Simulation summary

r2SCAN+U gives FeTaO4 (Pbcn) a mean phonon frequency (Fe) of 232 cm-1, a mean phonon frequency (Ta) of 177 cm-1 and a mean phonon frequency (O) of 455 cm-1. r²SCAN gives BaCuCrSe3 (P21/m) a mean phonon frequency of 139 cm-1, a Debye temperature of the mean phonon frequency of 267 K, a widest phonon gap of 0 cm-1, a zero point energy of 25.9 meV/atom and an isochoric specific heat at 298 K of 0.293 J/(g K). r²SCAN predicts that SrNi2Ge2 (I4/mmm) has a mean phonon frequency (Sr) of 122 cm-1, a mean phonon frequency (Ni) of 160 cm-1 and a mean phonon frequency (Ge) of 160 cm-1. r²SCAN gives La2Ni2Zn (Immm) a mean phonon frequency (La) of 83 cm-1, a mean phonon frequency (Ni) of 106 cm-1 and a mean phonon frequency (Zn) of 135 cm-1.